First-principles data

Task: estimate the TASK result for near-interface Ge_In plus H in an a-HfO2/a-In3GaZn2O8 stack (3.3 Å deep in a-In3GaZn2O8, measured from interface 1) (remark: one site in one model; the glass itself may hold the carrier; its depth differs with its charge; the same calculation in HSE06 missed its lab check).
Answer: transition level above valence band of amorphous In3GaZn2O8 (+2/0) 1.56 eV

Task: estimate the HSE result for H_i near the a-Al2O3/a-In3GaZn2O8 interface (2.8 Å from interface 1 in a-In3GaZn2O8, bonded to 1 O for q = +1 and to 1 In + 1 Zn for q = -1) (remark: one site in one model; a metastable level; the glass itself may hold the carrier; this method missed its lab check).
Answer: transition level above valence band of amorphous In3GaZn2O8 (0/-1) 1.26 eV, transition level below conduction band of amorphous In3GaZn2O8 (0/-1) 1.00 eV, transition level above valence band of amorphous Al2O3 (0/-1) 1.11 eV and transition level below conduction band of amorphous Al2O3 (0/-1) 4.33 eV